First-principles data

Calculations on polar orthorhombic (space group No. 29) HfO₂ with Mg on 3.12% of cation sites, compensating V_O on 1.56% and uncompensated V_O on 1.56% of O sites (zero stress, one Hf₃₁MgO₆₂ SQS supercell, coherent switching path through the t-phase) with r2SCAN+rVV10 yield a mean anion–cation relative displacement of 0.550 Å and a path-averaged dynamical charge of the anion of -1.94 e.

With r2SCAN+rVV10, we obtain for Hf₀.₅Zr₀.₅O₂ (polar orthorhombic, No. 29) doped with Sc and V on 9.38% and 9.38% of the cation sites respectively (0 GPa, one Hf₁₃Zr₁₃Sc₃V₃O₆₄ quasirandom supercell, spatially uniform +P to −P switching, cross-plane oxygen motion through Pbcm) a mean anion–cation relative displacement of 0.794 Å and a path-averaged dynamical charge of the anion of -2.01 e.